With r2SCAN, we obtain for Zr4NbGa3 (space group I4/mcm) a ΔHf of -0.6 eV atom⁻¹.
Calculations on MgPt5As (space group P4/mmm) with r2SCAN yield a ΔHf of -0.5 eV atom⁻¹.
With HSE06, we obtain for Ga28Al3SbO48 (space group P1) a ΔHf of -2.0 eV atom⁻¹.
Calculations on spinel Y2CdSe4 (space group Fd-3m) with r2SCAN+rVV10 yield a ΔHf of -1.8 eV atom⁻¹.
In the lab, NbN (phase not stated) shows a formation enthalpy of -56.2 kcal/mol (298 K). With r2SCAN, we obtain for δ′-NbN (space group P63/mmc) a ΔHf of -1.3 eV atom⁻¹.
Calculations on Y12Ni6Bi (space group Im-3) with r2SCAN yield a ΔHf of -0.4 eV atom⁻¹.
With r2SCAN+rVV10, we obtain for ZnBe2S3 (space group Cc) a ΔHf of -1.1 eV atom⁻¹.
With r2SCAN, we obtain for TcMn2C (space group Pnma) a ΔHf of 0.0 eV atom⁻¹.
With r2SCAN, we obtain for K2(ClO4)Cl (space group P4/nmm) a ΔHf of -1.0 eV atom⁻¹.
With r2SCAN, we obtain for Mn3Ni5 (space group P4/mmm) a ΔHf of -0.2 eV atom⁻¹.
With r2SCAN+rVV10, we obtain for ordered Mg0.25Hg0.25Zn0.5Se (space group I-42m) a ΔHf of -0.8 eV atom⁻¹.
With r2SCAN, we obtain for Gd3InMo6O24 (space group P1) a ΔHf of -2.5 eV atom⁻¹.
Calculations on Mg5TeSe4 (space group I-4m2) with r2SCAN+rVV10 yield a ΔHf of -1.4 eV atom⁻¹.
Calculations on ordered MgSnSb1.875As0.125 (space group C2) with HSE06 yield a ΔHf of -0.2 eV atom⁻¹.
With r2SCAN, we obtain for Fe14AlSi (space group P4/mmm) a ΔHf of -0.1 eV atom⁻¹.
Calculations on MgCd11Zn4S16 (space group I-42m) with r2SCANh yield a ΔHf of -0.9 eV atom⁻¹.